Calculated properties

W_Sc substitutional defect at the Σ3 (112)[1$\bar{1}$0] symmetric tilt GB in Al$_3$Sc (L1_2), one solute atom per 1.64 nm² / DFT (PBEsol) (remark: not checked against measurements) / min E$_{seg}$ vs. substitutional solute in bulk Al$_3$Sc (E$_{seg}$ < 0: segregation favored): -1.17 eV
first-order saddle point of the gas-phase OAT reaction MoBr$_4$ + N$_2$O -> MoOBr$_4$ + N$_2$, singlet path / ωB97X-D3(BJ) (remark: spin-contaminated) / magnitude of the imaginary wavenumber: 1158 1/cm / length of the additional Mo-N bond between the two reactants: 3.01 angstrom / Mo–N Mayer BO (additional inter-reactant bond): 0.12 / Hirshfeld charge of the first reactant fragment: -0.04 e / absolute net spin density on the first-reactant fragment: 0.01
InSb-I, indium-site vanadium / DD-RSH-CAM (remark: an unsure finite-size correction; spin-orbit coupling matters here, and is left out; less sure for a partly filled d or f shell; a charge may not be stable; this method missed its lab check) / E(0/-) - E$_{VBM}$: 0.34 eV / E$_{CBM}$ - E(0/-): 0.10 eV
gas-phase ion-pair formation e⁻ + Co(CO)2(NO)(SMe2) → Co(CO)(NO)(SMe2)⁻ + CO⁺ + e⁻ / ωB97M-V//ωB97X-D3(BJ) (remark: not checked against measurements; spin-contaminated) / thermochemical threshold E$_{th}$(0 K): 14.77 eV
hexagonal NbSi$_2$ (P6$_2$22, no. 180), point defect Re$_\text{i}$ / r2SCAN meta-GGA (remark: not checked against measurements) / solution energy of Re relative to bulk Re: 3.86 eV
Si(111):Cl (1 Cl on each outermost Si), one impact of a neutral 50 eV Ar atom, incident along the normal, aimed at a point 0.1 Å from the highest Si atom, on a line that passes 0.10 Å from Cl 2.1 Å above the top and 0.10 Å from Si at the top, slab at 0 K, depths below the host's highest atom, negative above it / r2SCAN molecular dynamics (remark: one trajectory, not a mean) / E$_{kin}$ of the projectile at 47.3 fs: 1.24 eV / E$_{kin}$ of the projectile at 72.2 fs: 1.22 eV / E$_{kin}$ of the projectile at 98.8 fs: 1.21 eV / E$_{kin}$ of the projectile at 123.9 fs: 1.22 eV / E$_{kin}$ of the projectile at 150.9 fs: 1.23 eV / E$_{kin}$ of the projectile at 177.9 fs: 1.23 eV
the third intermediate in the aqueous oxidation of the Ge-Si bond of Ge(SiH3)(OH)2-SiH3 (a cluster model of SiGe) by H2O2, 6 further explicit waters, etchant at 1 mol/L, multistep oxidation; at this point: with the bond broken and nothing in its place / B3LYP-D4/C-PCM / interatomic distance r(Ge-Si) for the bond to the departing group: 4.095 angstrom
In-Ga-Zn oxide (amorphous, 1:2:1 metal atomic ratio), Zn atom (bonded to 4 O; 3.69 Å from the defect) at an O vacancy holding one H (charge +1; as H on metal; the missing O was bonded to 1 In, 1 Ga and 1 Zn; nearest metals Zn at 2.0 Å, Ga at 2.0 Å, In at 2.9 Å, Ga at 3.1 Å and Ga at 3.2 Å) / LAK on r2SCAN geometries (remark: such values missed their lab check; a learned potential made the glass) / ⁶⁷Zn NMR quadrupolar coupling parameter C_Q: 45.9 MHz
amorphous In-Ga oxide (In:Ga = 1:1), O atom (bonded to 2 In and 1 Ga; 3.41 Å from the defect) at an O vacancy holding one H (charge +1; as H on metal; the missing O was bonded to 3 In and 1 Ga; nearest metals In at 2.0 Å, In at 2.1 Å, Ga at 2.4 Å, In at 2.6 Å and In at 3.8 Å) / r2SCAN meta-GGA (remark: not checked against measurements; a learned potential made the glass; without the cell's charged background, about 0.2 eV higher per unit of positive charge; with the core hole its sign may differ) / initial-state O 1s core-level binding energy shift relative to the O average in the defect-free film: 0.10 eV / O 1s binding energy shift without final-state effects, relative to the same atom in the absence of the defect: 0.00 eV
hydroxylated m-ZrO$_2$($\bar{1}$11) slab with 4.5 bridge-bonded OH per nm² of surface, F atom (bonded to S; one of 5 alike) of intact adsorbed SF6, coverage 0.75 per nm² / r2SCAN on r2SCAN+rVV10 geometries (remark: less sure, as electrons probably drifted into a level that the hole pulls down) / Bader charge of F with the core hole (hole charge included): 0.04 e / Bader electrons gained by the adsorbate upon core-hole creation (overestimates the charge transfer): 0.29
PdSi (Pnma), free-standing 0.56 nm thick (100) film, 8 atomic layers, both faces Si-terminated and cut 0.97 Å above the next Pd layer / RPBE on rescaled r2SCAN geometries (remark: not checked against measurements) / excess energy with respect to bulk at 0 K: 0.428 eV/atom / effective surface energy γ$_{eff}$ at 0 K (excess energy per nominal area): 1.27 J/m^2
a bilayer of WSiGeN4 (N-Si-N-W-N-Ge-N from the bottom) on WSiGeN4 (N-Ge-N-W-N-Si-N from the bottom) in AbBcBbA BaAcAaB stacking, sites lettered from the bottom, anions in capitals / rev-vdW-DF2 (remark: not checked against measurements) / E$_v$ vs. top-surface vacuum level: -5.674 eV / conduction-band minimum (CBM) measured from the upper-surface vacuum level: -4.045 eV
unmodified platinum (111), ordered monolayer of the alkyne C12H5F17 (R-C≡CH → RCC* + ½ H2, R = 1H,1H,2H,2H-perfluorodecyl), 3.75 molecules per nm², 1 per cell / rev-vdW-DF2 / number of tail bonds in the gauche conformation: 0 per cell / average number of bonds anchoring the adsorbate to the surface: 4 per molecule / average C–Pt bond length (molecule–surface): 2.08 angstrom
gaseous Ru(O2CH)2, name: bis(formato)ruthenium / G0W0@ωB97X-D3(BJ)//ωB97X-D3(BJ) (remark: not checked against measurements) / IE of occupied level 13, numbered from the top with degenerate levels merged: 16.5 eV / IE of occupied level 14, numbered from the top with degenerate levels merged: 16.9 eV / IE of occupied level 15, numbered from the top with degenerate levels merged: 17.4 eV / IE of occupied level 16, numbered from the top with degenerate levels merged: 20.6 eV / IE of occupied level 17, numbered from the top with degenerate levels merged: 20.8 eV / IE of occupied level 18, numbered from the top with degenerate levels merged: 30.9 eV
Sb on W's site in amorphous WSi2, mean over sites / r2SCAN meta-GGA (remark: not checked against measurements; a learned potential made the glass) / E$_{sub}$ (vs. bulk Sb and bulk W): 3.14 eV
second intermediate in the aqueous cleavage of the Si-O bond of Si(NH2)3-OSiH3 (a cluster model of silicon oxynitride) by HF2⁻ with NH4⁺, 3 further explicit waters, etchant at 1 mol/L, its parts already together, associative path; at this point: adduct / ωB97M-V/SMD//B3LYP-D4 / Wiberg bond order between the central Si and the leaving O: 0.70 / charge of the central Si in Knizia's intrinsic atomic orbital scheme: 1.83 e / partial charge on the leaving oxygen from intrinsic atomic orbital analysis: -1.01 e / Si-F WBO (newly formed bond): 0.50
hexagonal TaSi$_2$ (P6$_2$22, no. 180), one O atom captured by the Ta monovacancy, O next to 3 Si / r2SCAN meta-GGA / ħω_min of the three O normal modes (frozen host): 44 meV / second-lowest of the three local vibrational mode energies of O (host atoms fixed): 55 meV / highest O vibrational frequency ħω in the rigid-lattice approximation: 66 meV
the aqueous conversion of [V(C2H5NO2)(OH)(H2O)4]²⁺ (octahedral, triplet, ligand bound by 1 carboxyl O, protonated at amine N) to [V(C2H4NO2)(H2O)4]²⁺ (octahedral, triplet, ligand bound by 1 amine N and 1 carboxyl O), balanced by liquid water; ligand, in any protonation state: glycinate / r2SCAN-D4/SMD//B3LYP-D4 with no outer waters (remark: not checked against measurements) / standard Gibbs free energy change at 25 °C: 23.4 kJ/mol
free-standing (001) slab of tetragonal (P42/nmc) Hf$_{0.5}$Zr$_{0.5}$O$_2$ with 6 cation layers, indexed on a 3.6 × 3.6 × 5.2 Å cell, Hf and Zr in alternate planes, with 1 × (O replaced by 2 Cl) on each face per 26 Å² cell / r2SCAN+rVV10 (remark: the same calculation in HSE06 missed its lab check; it may have no barrier to the lower form; only metastable; the k-mesh can miss a band edge) / bulk-referenced ionization potential (average of the two surfaces): 9.28 eV
cubic TiRu (Pm$\bar{3}$m, no. 221), vacancy-assisted palladium migration, on Ti's site, paired with a vacancy of Ti, rich limits set by the pure elements or spontaneous vacancies, ignoring other compounds / PBEsol on r2SCAN geometries (remark: the same calculation in r2SCAN missed its lab check; may not be converged with the cell's size; an upper bound; diffusion in real samples may be far faster) / E$_a$ for diffusion, equilibrium c$_v$, Ru-rich: 5.22 eV / E$_a$ for diffusion, equilibrium c$_v$, Ti-rich: 6.73 eV
O on N's site with added H near the interface of pseudomorphic Al0.25Ga0.75N on GaN(0001), 3.4 Å into the Al0.25Ga0.75N from interface 1, the Ga face, (0001), of GaN against Al0.25Ga0.75N / HISS (remark: one site in one model; a metastable level in HSE06; the same calculation in HSE06 missed its lab check) / thermodynamic charge transition level ε(+1/0) referenced to the GaN valence band maximum: 1.98 eV
aqueous-phase [Mn(H$_3$SiO$_4$)(OH)(H$_2$O)$_4$], octahedral, sextet, ligand bound by 1 O, protonated at O ×3; ligand, in any protonation state: silicate / ωB97M-V/SMD//B3LYP-D4 with no outer waters / HOMO level: -8.412 eV / E(LUMO) (may correspond to a diffuse state): 0.463 eV / solvation energy from a continuum solvent model: -250.1 kJ/mol / dipole moment: 17.77 D
monoclinic HfO$_2$, point defect Cd$_\text{Hf}$, charge 0, atom: O with 1 O at 1.49 Å and 2 Hf at 2.11 to 2.28 Å, 3.0 Å from the defect / HSE06 ΔSCF on r2SCAN geometries (remark: such values missed their lab check) / ΔE$_B$(O 1s) relative to the same site in the perfect lattice: 2.98 eV / O 1s core-level binding energy shift relative to the average over O sites in the perfect crystal: 2.72 eV
reaction Zr(N(CH3)2)2* + H* → Zr(N(CH3)2)* + HN(CH3)2* on Al-terminated D023-ZrAl3(110) / harmonic transition-state theory on rev-vdW-DF2 (remark: this method missed its lab check on barriers; the saddle is only one stage's, and another may be higher; DFT didn't follow the whole path) / base-10 logarithm of the per-site forward rate constant in s⁻¹ at 200 °C and unit coverages: -2.6 / base-10 logarithm of the per-site forward rate constant in s⁻¹ at 300 °C and unit coverages: 0.3 / base-10 logarithm of the per-site forward rate constant in s⁻¹ at 400 °C and unit coverages: 2.4 / base-10 logarithm of the per-site reverse rate constant in s⁻¹ at 300 °C and unit coverages: 6.6